Computed values

an adatom of S on free-standing monolayer 2H-WSe2 by HSE06 (remark: the same atoms are lower as another defect; not checked against measurements) → binding energy of the free neutral atom to the sheet (positive if bound) 1.34 eV
HF adsorbed on the Ru(0001)(2×2)-O surface with O in hcp hollows at 1/4 ML, molecular adsorption, coverage 0.99 nm⁻² by r²SCAN+rVV10 → shortest bond from adsorbate F to surface Ru 2.40 Å, shortest hydrogen bond (F-H···O, from the adsorbate's H to the acceptor) 1.83 Å, largest change in F-H bond length on adsorption 0.030 Å
OH-terminated amorphous Al2O3 (7.2 OH nm⁻²), reaction O-H* + acetone → O-(acetone·H)*, 1.11 nm² supercell by r²SCAN+rVV10 (remark: this method missed its lab check on barriers; one patch of a glass that a learned potential made; the slab has a lower form) → transition-state energy (relative to the separated reactants) 0.00 eV
H2O2 + SiH(SiH3)(OSiH3)2 → H2O + SiH(OSiH3)3 (in water), undissociated solutes at 1 mol L⁻¹ in pure water, no explicit solvent molecules by ωB97M-V/C-PCM//B3LYP-D4 (remark: checked against only a few measurements) → Gibbs energy of reaction at 25 °C -553.8 kJ/mol
one Cu atom on a free-standing trigonal-prismatic (1H) TaS2 monolayer missing one S atom from its upper face, landing site when arriving from above by rev-vdW-DF2 → Bader charge of Cu -0.13 e, Hirshfeld moment of Cu 0.00 μB, net spin moment 0 μB, shortest Cu-Ta distance 2.68 Å
InGaZnO4 (P2/m), vacancy of Zn, with its cations ordered, net spin 1 μB at charge +1 and 0 μB at charge 0 by DD-r²SCAN (remark: one charge is never the lowest (negative U)) → mass-weighted displacement ΔQ between the charge states (+1/0) 3.30 amu^½ Å, largest displacement of an atom between the charge states (+1/0) 0.29 Å
Si(111) with one H bonded to every outermost Si atom, etch step (*Si)Si(OH)3 + H2O(g) → *SiH + Si(OH)4(g) (H2O breaking the last Si-Si back bond), 1.15 nm² surface cell by transition-state theory on r²SCAN+rVV10 (remark: this method missed its lab check on barriers; the reference surface relaxed to a lower form) → log10 of the rate of crossing the barrier in s⁻¹ (from the gas at 1 Torr, per free site, 25 °C) -13.5, log10 of the rate of crossing the barrier in s⁻¹ (from the gas at 1 Torr, per free site, 250 °C) -6.9, log10 of the rate of crossing the barrier in s⁻¹ (from the gas at 1 Torr, per free site, 600 °C) -3.3, log10 of the rate constant of crossing the barrier in s⁻¹ (from the adsorbed state, 25 °C) -10.2, log10 of the rate constant of crossing the barrier in s⁻¹ (from the adsorbed state, 250 °C) -0.6, log10 of the rate constant of crossing the barrier in s⁻¹ (from the adsorbed state, 600 °C) 4.5
clean (100) surface of TiN, reaction Ru(EtCp)(dmpd) → Ru(dmpd)* + EtCp* (Ru(EtCp)(dmpd) = (2,4-dimethylpentadienyl)(ethylcyclopentadienyl)ruthenium) at a full inhibitor layer of butanethiol (bound by BuSH → C4H9S* + ½ H2; 5.6 per nm²), 1.78 nm² surface unit cell, gas-phase pressure of 10 Pa by transition-state theory on optB88-vdW//r²SCAN+rVV10 (remark: not checked against measurements; a structure isn't fully relaxed; a surface atom is drawn up, over an unknown barrier; from a constrained structure, not a true saddle; its electronic state is in doubt; the final products' energy is unknown; the inhibitors move aside, over an unknown barrier; the reference layer relaxed to a lower form; with estimated vibrations) → log10 of the net rate per site in s⁻¹, ignoring competing reactions (150 °C) -86.3, log10 of the net rate per site in s⁻¹, ignoring competing reactions (250 °C) -70.0, log10 of the net rate per site in s⁻¹, ignoring competing reactions (350 °C) -58.9
the gas-phase reaction Ta(NEt2)5 + H2O → Ta(NEt2)4(OH) + HNEt2 by transition-state theory on ωB97M(2)//PBE0-D3(BJ) (remark: not checked against measurements; the reactants first form a complex; the barrier from the reactants' complex may be much higher) → log10 of the rate per molecule in s⁻¹ under 100 Pa of the co-reactant (200 °C) 1.0, log10 of the rate per molecule in s⁻¹ under 100 Pa of the co-reactant (300 °C) 1.1, log10 of the rate per molecule in s⁻¹ under 100 Pa of the co-reactant (400 °C) 1.2
fluorinated wurtzite ZnO(10-10), with 11.9 F per nm², Cl atom (in Cl3Hf; bonded to Hf, and to Zn of the surface) of reacted HfCl4 (split into Cl3Hf (on F, O and Zn) and Cl (on Zn)), at a coverage of 0.75/nm² by r²SCAN on r²SCAN+rVV10 geometries (remark: the surface is metastable, as it has a lower form; other products may be lower) → Bader charge of Cl (ground state) -0.60 e, Bader charge of Cl (with the core hole, counting its charge) 0.07 e, adsorbate's gain of Bader electrons with the core hole (which overstates the charge transfer) 0.22
AlH3Cl* + TiCl3* -> TiHCl3* + AlH2Cl* on γ-TiAl(110) with Al termination by r²SCAN+rVV10//rev-vdW-DF2 (remark: this method puts whole depositions too far uphill; a bond is so stretched that an adsorbate may be little more than its pieces; the energy of spin polarization is rev-vdW-DF2's; the slab's lower magnetic state isn't used) → reaction energy (each species adsorbed separately) -0.32 eV
adlayer of TiCp on Al-terminated Al3Ti(110), surface cell area 1.87 nm² by rev-vdW-DF2 → work function (2.7 per nm²) 3.85 eV, mean Bader charge per adsorbate (2.7 per nm²) 0.38 e, work function (3.2 per nm²) 3.85 eV, mean Bader charge per adsorbate (3.2 per nm²) 0.36 e
hydrogenated a-SiC containing 42 atom % H (Si40C44H60 supercell), reaction Si-H + NH3 → Si-NH2 + H2 of one molecule with one Si-H bond, cleavage of one typical 1.49 Å bond between the attacked Si (bonded to 2 H, 2 C) and H (bonded to 1 Si) by r²SCAN+rVV10 (remark: barely checked against measurements; the glass is a bond-switching model; probably about 0.2 eV too low, to judge by coupled cluster on molecules) → transition-state energy (relative to the free gas and the empty glass) 1.96 eV, activation barrier (from the molecule's lowest state beside the bond) 2.05 eV
(001)-oriented polar orthorhombic HfO2 (space group Pca2_1) between short-circuited (110)-oriented niobium electrodes, 8 cation layers in the film, Nb (bcc, Im-3m) strained to the film's in-plane lattice, sharp-interface monodomain model, P defined with respect to cubic fluorite by r²SCAN+rVV10 (remark: not checked against measurements) → lower principal strain of the electrode to fit the film (positive if tensile) -4.5 %, higher principal strain of the electrode to fit the film (positive if tensile) -2.7 %
gas-phase DEA reaction RuF2(OH) + e⁻ → RuF(OH)⁻ + F by B2GP-PLYP-D3(BJ)//ωB97X-D3(BJ) (remark: not checked against measurements) → thermochemical threshold energy at 0 K 1.69 eV
AlMe2Cl adsorbed on the bare Cu(100) surface, molecular adsorption, coverage 0.99 nm⁻² by r²SCAN+rVV10 → net Bader charge on the adsorbate -0.02 e, work function change on adsorption -0.09 eV
the reactant complex of the gas-phase oxygen transfer Ni(CO)3 + N2O → NiO(CO)3 + N2, singlet by ωB97X-D3(BJ) → N-O distance (bond that the reaction breaks) 1.18 Å, N-O Mayer bond order (bond that the reaction breaks) 1.87, Ni-O distance (bond that the reaction forms) 4.35 Å, Ni-O Mayer bond order (bond that the reaction forms) 0.00
Hf-doped wurtzite Al0.67Sc0.33N with Hf on 12.5% of cation sites and charge-compensating vacancies on 4.17% of cation sites, no applied stress, one SQS realization with cell contents Al24Sc16Hf6N48, uniformly poled (one domain) by r2SCAN (remark: the same calculation in r2SCAN+rVV10 missed its lab check) → piezoelectric constant d31 -13.9 pm/V, piezoelectric constant d15 -1.0 pm/V
reaction Co(cyclo[CCHCHCHCH])* → Co* + cyclo[CCHCHCHCH]* on Co/Si-terminated CoSi(100) precovered with 15.4 Si per nm², surface cell area 1.17 nm² by rev-vdW-DF2 (remark: this method puts whole depositions too far uphill; the surface itself rearranges; the layer rearranges into a higher form than its reference, and a lower one may exist) → reaction energy (each species adsorbed separately) -0.50 eV
gas-phase dissociation GeH2MeCl⁻ → GeHMeCl + H⁻ by ωB97M-V//ωB97X-D3(BJ) (remark: not checked against measurements; the ion is at best metastable; a dipole-bound anion wouldn't show in this basis) → dissociation energy at 0 K 2.71 eV
perovskite SrTiO3 with 1 Na for Sr and 1 F for O in 8 formula units, lowest arrangement found, stress-free, space group Cm, pseudocubic axes a ≤ b ≤ c by PBEsol (remark: the same calculation in r2SCAN+rVV10 missed its lab check; the cell is polar, so this may be a frozen ferroelectric's response; omits the quantum motion that keeps real SrTiO3 non-polar) → soft-mode frequency along a 47 cm-1, soft-mode frequency along b 47 cm-1, soft-mode frequency along c 84 cm-1, soft-mode share of the ionic permittivity along a 0.13, soft-mode share of the ionic permittivity along b 0.13, soft-mode share of the ionic permittivity along c 0.19
thermal ALD of CoSi2 on Si-terminated CoSi2(111) using Co(acac)2 followed by SiH3CH3, doses: 10 Pa for 2 s then 100 Pa for 10 s, with 5 s purges, acac: acetylacetonate by a mean-field microkinetic model on RPBE//rev-vdW-DF2 (worse than guessing on published processes) (remark: this model missed its lab check; growth from the precursor alone may be false; the model has no sink for the precursor's carbon, so any that stays limits growth; saturation is unsure, as dense layers rebuild the surface; no growth of CoSi2; that may be false, as this functional puts deposition too far uphill) → net Co growth per cycle (100 °C) 0.00 atoms/nm², net Si growth per cycle (100 °C) 0.00 atoms/nm², net Co growth per cycle (200 °C) 0.00 atoms/nm², net Si growth per cycle (200 °C) 0.00 atoms/nm², net Co growth per cycle (300 °C) 0.00 atoms/nm², net Si growth per cycle (300 °C) 0.00 atoms/nm²
Mn:Hf0.5Zr0.5O2 in the antipolar Pbca phase, 6.25 cation% Mn, with compensating V_O on 3.12% of O sites, zero external stress, random alloy modelled by one Hf15Zr15Mn2O62 SQS by PBEsol (remark: not checked against measurements) → energy relative to the polar Pca21 phase -11.9 meV per formula unit
amorphous oxide of In and Ga in the atomic ratio 1:1, Ga atom (bonded to 4 O at 1.82 to 1.88 Å), defect-free, melt-quenched sample 1 by r2SCAN (remark: such values missed their lab check; a learned potential made the glass) → quadrupole coupling C_Q of ⁷¹Ga 11.6 MHz, field-gradient asymmetry η 0.78
amorphous oxide of In and Zn in the atomic ratio 1:3, Zn atom (bonded to 4 O; 3.99 Å from the defect) at an O vacancy holding two H (charge 0; as two H on metals; the missing O was bonded to 3 In and 1 Zn; nearest metals In at 2.1 Å, Zn at 2.1 Å, In at 2.2 Å, In at 2.6 Å and Zn at 2.9 Å) by r2SCAN (remark: not checked against measurements; a learned potential made the glass; with the core hole its sign may differ) → initial-state Zn 1s binding-energy shift (relative to its element's mean in the defect-free film) 0.06 eV, initial-state Zn 1s binding-energy shift (relative to the same atom without the defect) -0.03 eV
gas-phase dissociation Al(MeCp)⁺ → Al⁺ + MeCp by ωB97M-V//ωB97X-D3(BJ) (remark: not checked against measurements) → dissociation energy at 0 K 2.11 eV
gaseous TiClI⁻, quartet, anion of: chloroiodotitanium by ωB97X-D3(BJ) (remark: a ground state's spin is unsure) → zero-point energy 0.036 eV
silicon carbide (SiC) (P6_3mc), As_C at the (0001) double Shockley stacking fault (2SSF) of type (6,2), 4H stacking, Zhdanov indices ordered towards the Si face, total charge +1 e by HSE06 on r²SCAN geometries (VASP) (remark: not checked against measurements; uncertain by about 0.01 eV from the potential step across the fault) → segregation energy (on the site nearest the fault plane, negative if bound, from the bulk's cubic site, from the side of the polar fault on which the guest's energy is lower) 0.181 eV, segregation energy (on the lowest site near the fault, negative if bound, from the bulk's cubic site, from the side of the polar fault on which the guest's energy is lower) 0.004 eV
freestanding anatase-phase (I41/amd) TiO2 nanosheet with (101) faces and 4 cation layers, 2×1 cell, with 1 × (O replaced by 2 F) on each face per 39 Å² cell by r²SCAN+rVV10 (remark: not checked against measurements) → mean bond length of F bound to 1 cation (at the surface) 1.76 Å, mean Bader charge of F bound to 1 cation (at the surface) -0.58 e, mean bond length of F bound to 2 cations (at the surface) 1.99 Å, mean Bader charge of F bound to 2 cations (at the surface) -0.71 e, mean bond length of O bound to 2 cations (at the surface) 1.82 Å, mean Bader charge of O bound to 2 cations (at the surface) -1.01 e
gaseous FeCp(SiH3)(CO)2, name: dicarbonyl(cyclopentadienyl)(silyl)iron by ωB97X-D3(BJ) → zero-point energy 3.549 eV
oxygen vacancy (V_O) close to the interface between amorphous Al2O3 and amorphous SiO2, 2.1 Å into a-Al2O3 from interface 2, 3 Al neighbors (EF = E_VBM of a-Al2O3, μ set by O2 molecules) by HISS (remark: one site in one model; includes a wider rearrangement of the stack; not converged with the cell's size; a lower structure may be missing; not checked against measurements) → formation energy (charge +2) -1.78 eV
amorphous-phase ZrO2, reaction Zr-O + HCl → Zr-Cl + H-O of one molecule with one Zr-O bond, bond selected as typical, Zr–O distance 2.02 Å, first shell of 7 O for the attacked Zr and 3 Zr for the leaving O, Zr–O–Zr angles involving the bond 107°, 145° by r²SCAN+rVV10 (remark: this method missed its lab check on reaction energies; a learned potential made the glass; other bonds change too; the search is unsure in glasses with a metal; the molecule falls apart with no barrier; the attacked bond doesn't fully break) → reaction energy (from the free gas and the empty glass, negative if favourable) 0.96 eV